Computed values

Crystal	Space group	Theory	Result	measured
Fe$_2$ZnZr$_6$	Immm	r²SCAN	magnetization M 0.00 μ_B/atom	-
Hf$_2$NPdTi	P4/mmm	r²SCAN	Bader volume averaged over Hf sites 14.3 Å3; Bader volume averaged over Ti sites 11.1 Å3; Bader volume averaged over Pd sites 27.3 Å3; Bader volume averaged over N sites 11.5 Å3	-
Cl$_6$CsRbU	P$\bar{3}$1c	r2SCAN+U	nearest-neighbour bond length d(U–Cl) 2.64 Å; nearest-neighbour bond length d(Rb–Cl) 3.34 Å; nearest-neighbour bond length d(Cs–Cl) 3.52 Å	-
Nb$_2$PtS$_4$Se$_2$	C2/m	r2SCAN+rVV10	Bader volume averaged over Pt sites 19.6 Å3; Bader volume averaged over Nb sites 12.0 Å3; Bader volume averaged over Se sites 24.9 Å3; Bader volume averaged over S sites 22.4 Å3	-
Ag$_4$La$_2$Zn$_3$	Fmmm	r²SCAN	5d-projected electron count per La site in the occupied bands 2.8; E$_F$-referenced center of mass of the occupied La 5d partial DOS -1.98 eV; 4f-projected electron count per La site in the occupied bands 0.1; E$_F$-referenced center of mass of the occupied La 4f partial DOS -2.11 eV; 4d-projected electron count per Ag site in the occupied bands 9.8; E$_F$-referenced center of mass of the occupied Ag 4d partial DOS -5.05 eV	-
CoPd$_2$Sc$_4$	R$\bar{3}$m	r2SCAN with spin–orbit coupling	magnetic anisotropy energy density 0.068 MJ/m³; magnetocrystalline anisotropy (MCA) 0.057 meV per magnetic atom	-
Ba2PtO4	I4/mmm	r²SCAN	reflectance at 450 nm 10 %; reflectance at 550 nm 32 %; reflectance at 633 nm 24 %; reflectance at 650 nm 23 %	-
CH$_5$N$_7$O$_3$	C2/c	HSE	calculated band gap E$_g$ 5.13 eV	-
Nb$_5$Te$_8$	P312	r2SCAN+rVV10	DOS at the Fermi level 0.31 per eV per atom	-
FeKSe$_2$	C2/c	r2SCAN+rVV10	m$_e$* 4.50 m₀	-
Ba$_4$Zn	Pm$\bar{3}$m	r²SCAN	⟨ε$_2$^inter⟩ (800–2500 nm) 25	-
MgNi$_2$O$_6$W	R3	r2SCAN+U	unsigned on-site spin magnetic moment (Ni, w/ SOC) 1.67 μB	-
BrO$_2$SbSr	Cmcm	r²SCAN	electron effective mass along [001] 0.53 m₀; effective mass of electrons along the crystallographic b axis 0.78 m₀; effective electron mass in the a direction 0.90 m₀	-
KMgO$_4$P	P2$_1$/c	r²SCAN	nearest-neighbour bond length d(P–O) 1.53 Å; nearest-neighbour bond length d(Mg–O) 1.92 Å; nearest-neighbour bond length d(K–O) 2.62 Å	-
CsHgI	P$\bar{3}$m1	r2SCAN+rVV10	Bader volume averaged over Cs sites 40.0 Å3; Bader volume averaged over Hg sites 45.0 Å3; Bader volume averaged over I sites 57.6 Å3	-
K2PuSbS4	P2/m	HSE	calculated band gap E$_g$ 1.95 eV	-
IrSbSe$_4$	C2/m	r2SCAN+rVV10	occupied Se 4p band centre relative to the VBM -3.19 eV	-
Al$_2$Cu$_4$ScV	P4/mmm	r²SCAN	atomic volume 13.8 A^3/atom	-
Au$_3$TaTe$_4$	P$\bar{4}$3m	HSE	calculated direct gap E$_g$^dir 1.96 eV; calculated E$_g$^SOC 1.65 eV; calculated direct gap E$_g$,dir with spin-orbit coupling included 1.91 eV	-
F$_4$LiTl$_3$	Pmn2$_1$	HSE	calculated band gap E$_g$ 3.62 eV	-
MnNbPt$_2$	P4/mmm	r²SCAN	atomic volume 15.2 A^3/atom	-
CaPb2P2	P63/mmc	HSE	calculated band gap E$_g$ 0.54 eV	-
C$_{12}$H$_6$Br$_4$O$_4$S	C2/c	HSE	calculated band gap E$_g$ 4.05 eV	-
IrO$_6$RhSn	P4$_2$nm	r²SCAN	plasma energy ħω_p 0.66 eV; r.m.s. Fermi speed 1.16 ×10⁵ m/s; ρ$_0$ × λ 136 ×10⁻¹⁶ Ω m²; ω$_p$,min 0.30 eV; largest principal plasma frequency 0.78 eV; ρ × λ (best axis) 97.8 ×10⁻¹⁶ Ω m²	-
Ag$_2$AlCa$_6$	Fmmm	r²SCAN	Fermi-level DOS projected onto Ca 3d orbitals (per eV per Ca atom) 0.49; Fermi-level DOS projected onto Ag 4d orbitals (per eV per Ag atom) 0.029; Fermi-level DOS projected onto Al 3p orbitals (per eV per Al atom) 0.60	-
RbNa2Fe3(P2O7)2Cl	C2/c	r2SCAN+U	logarithmic volume derivative of the magnetic moment 0.03; bulk modulus (K) 61.1 GPa	-
InO$_6$Sr$_2$Ta	C2/m	r²SCAN	bulk modulus K 162 GPa	-
CaGe$_2$Ir$_3$	P6/mmm	r²SCAN	5d-projected electron count per Ir site in the occupied bands 8.2; E$_F$-referenced center of mass of the occupied Ir 5d partial DOS -2.84 eV; 4s-projected electron count per Ge site in the occupied bands 1.4; E$_F$-referenced center of mass of the occupied Ge 4s partial DOS -9.94 eV; 4p-projected electron count per Ge site in the occupied bands 2.9; E$_F$-referenced center of mass of the occupied Ge 4p partial DOS -4.56 eV	-
Tutton salt Tl$_2$Ni(SO$_4$)$_2$·6H$_2$O	-	r2SCAN+U shifted to the HSE06 gap	long-wavelength refractive index 1.64; ε$_∞$ 2.70; n(589 nm) 1.66; Δn (long-wavelength limit) 0.011; optical anisotropy Δn (589 nm) 0.012; Abbe number V$_d$ 49	refractive index 1.6024 (Tutton's salt, at 589 nm, least principal value), size of the birefringence 0.02 (monoclinic Tutton's salt, single crystal, at 589 nm)
NpNi2Si2	I4/mmm	r²SCAN	ε$_2$ at 3 eV excluding the intraband (Drude) term 11; ε$_2$ at 5 eV excluding the intraband (Drude) term 9.4	-
CNb$_3$S$_3$	P2$_1$/m	r²SCAN	elastic stiffness constant C$_{44}$ 60.6 GPa; elastic stiffness constant C$_{55}$ 59.4 GPa; elastic stiffness constant C$_{66}$ 82.7 GPa; elastic stiffness constant C$_{15}$ -0.9 GPa; elastic stiffness constant C$_{25}$ -2.7 GPa; elastic stiffness constant C$_{35}$ 1.4 GPa	-
MnRh$_3$	Pmmn	r²SCAN	average partial charge on manganese by Bader partitioning 0.88 e; average partial charge on rhodium by Bader partitioning -0.29 e	-